First-principles data

At the r²SCAN+rVV10 shifted to the HSE06 gap level, γ-CaCl2·4H2O shows a refractive index at 589 nm (along b) of 1.51, a refractive index at 589 nm (at 16° from c) of 1.55 and a refractive index at 589 nm (at 36° from a) of 1.55.

At the r²SCAN shifted to the HSE06 gap level, CaAu2(SO4)4 [C2/m, #12] shows a refractive index at 589 nm (at 21° from a) of 1.69, a refractive index at 589 nm (at 42° from c) of 1.95 and a refractive index at 589 nm (along b) of 2.02.

At the r²SCAN+rVV10 shifted to the HSE06 gap level, C12H6O3 [C2/c, #15] shows a refractive index at 589 nm (nearly perpendicular to the ab plane) of 1.57, a refractive index at 589 nm (at 7° from a) of 2.10 and a refractive index at 589 nm (along b) of 2.10.

At the r²SCAN+U shifted to the HSE06 gap level, Ra3MnSn2O9 [P-3m1, #164] shows a refractive index at 589 nm (across c) of 2.66 and a refractive index at 589 nm (along c) of 2.61.

According to r²SCAN+rVV10 shifted to the HSE06 gap, LiYNpS4 [Imma, #74] has a refractive index at 589 nm (along a) of 2.28, a refractive index at 589 nm (along b) of 2.41 and a refractive index at 589 nm (along c) of 2.36.

According to r²SCAN+rVV10 shifted to the HSE06 gap, CsRb2Bi2Cl9 [P-3m1, #164] has a refractive index at 589 nm (across c) of 1.97 and a refractive index at 589 nm (along c) of 1.98.

At the r²SCAN+rVV10 shifted to the HSE06 gap level, C10H16CdN2O4S4 [P-1, #2] shows a refractive index at 589 nm (at 21° from c) of 1.66, a refractive index at 589 nm (at 53° from b) of 1.69 and a refractive index at 589 nm (nearly perpendicular to the bc plane) of 1.93.

According to r²SCAN+U shifted to the HSE06 gap, Cr2F7 [Imma, #74] has a refractive index at 589 nm (along a) of 1.56, a refractive index at 589 nm (along b) of 1.59 and a refractive index at 589 nm (along c) of 1.75.

According to r²SCAN+rVV10 shifted to the HSE06 gap, UGeTe4 [Cmc21, #36] has a refractive index at 589 nm (along a) of 3.89, a refractive index at 589 nm (along b) of 3.69 and a refractive index at 589 nm (along c) of 4.57.

At the r²SCAN+rVV10 shifted to the HSE06 gap level, C8H11NO2S [P-1, #2] shows a refractive index at 589 nm (at 37° from c) of 1.57, a refractive index at 589 nm (at 29° from a) of 1.81 and a refractive index at 589 nm (at 40° from b) of 1.88.

According to r²SCAN+rVV10 shifted to the HSE06 gap, TlIrCl6 [C2] has a refractive index at 589 nm (perpendicular to the ab plane) of 2.14, a refractive index at 589 nm (along b) of 2.80 and a refractive index at 589 nm (along a) of 2.95.

At the r²SCAN shifted to the HSE06 gap level, K4Rh3IrS8 [R-3m, #166] shows a refractive index at 589 nm (across c) of 3.51 and a refractive index at 589 nm (along c) of 2.73.

At the r²SCAN shifted to the HSE06 gap level, HfTa(PO4)3 [R3c] shows a refractive index at 589 nm (across c) of 1.71 and a refractive index at 589 nm (along c) of 1.70.

At the r²SCAN+U shifted to the HSE06 gap level, NaDyNiWO6 [P21] shows a refractive index at 589 nm (nearly perpendicular to the ab plane) of 2.14, a refractive index at 589 nm (at 6° from a) of 2.18 and a refractive index at 589 nm (along b) of 2.20.

According to r²SCAN+rVV10 shifted to the HSE06 gap, C10H20I8S4 [P-1] has a refractive index at 589 nm (at 32° from b) of 1.83, a refractive index at 589 nm (at 47° from c) of 2.48 and a refractive index at 589 nm (at 52° from c) of 2.78.

According to r²SCAN+rVV10 shifted to the HSE06 gap, Rb4VTe4 [P42/nmc, #137] has a refractive index at 589 nm (across c) of 2.54 and a refractive index at 589 nm (along c) of 2.99.

At the r²SCAN+U shifted to the HSE06 gap level, Li6Ni2O7 [P-1, #2] shows a refractive index at 589 nm (at 17° from c) of 2.83, a refractive index at 589 nm (at 44° from a) of 3.06 and a refractive index at 589 nm (at 40° from b) of 4.43.

According to r²SCAN shifted to the HSE06 gap with spin–orbit coupling, IrNb3(PO4)6 [R3, #146] has a refractive index at 589 nm (across c) of 2.07 and a refractive index at 589 nm (along c) of 2.13.

According to r²SCAN+rVV10 shifted to the HSE06 gap, CdGa2Cl8 [C2/m] has a refractive index at 589 nm (along b) of 1.74, a refractive index at 589 nm (at 31° from c) of 1.78 and a refractive index at 589 nm (at 26° from a) of 1.80.

According to r²SCAN shifted to the HSE06 gap, Ba2Ta6O15(SeO3)2 [C2/m, #12] has a refractive index at 589 nm (along c) of 1.99, a refractive index at 589 nm (perpendicular to the bc plane) of 2.07 and a refractive index at 589 nm (along b) of 2.09.

According to r²SCAN+rVV10 shifted to the HSE06 gap, NaInI2 [R3m, #160] has a refractive index at 589 nm (across c) of 2.35 and a refractive index at 589 nm (along c) of 2.50.

At the r²SCAN+rVV10 shifted to the HSE06 gap level, K2SnS4 [C2/m, #12] shows a refractive index at 589 nm (along b) of 2.07, a refractive index at 589 nm (nearly perpendicular to the ab plane) of 2.10 and a refractive index at 589 nm (at 5° from a) of 2.31.

At the r²SCAN+U shifted to the HSE06 gap level, Pr4V5Si4O22 [P-1, #2] shows a refractive index at 589 nm (at 34° from b) of 1.66, a refractive index at 589 nm (at 12° from a) of 1.98 and a refractive index at 589 nm (nearly perpendicular to the ab plane) of 2.02.

At the r²SCAN+rVV10 shifted to the HSE06 gap level, MgCdSe2 [Cm] shows a refractive index at 589 nm (at 3° from c) of 2.40, a refractive index at 589 nm (along b) of 2.41 and a refractive index at 589 nm (nearly perpendicular to the bc plane) of 2.43.